First-principles data

- OsSi4P4 (P1, triclinic), -3% uniaxial strain along [010]: r2SCAN calculated smallest direct gap 2.020 eV
- CsZnBiF6 (P312), -1% biaxial strain in the (10-10) plane: evGW0@PBEsol calculated smallest direct gap 8.071 eV
- ordered Sc0.75Ga0.25N (I4/mmm, tetragonal), at 7.5 GPa: PBEsol calculated smallest direct gap 0.408 eV
- CsKWO2F4 (Cm, monoclinic), +3% biaxial strain in the (001) plane: RS-DDH calculated smallest direct gap 7.059 eV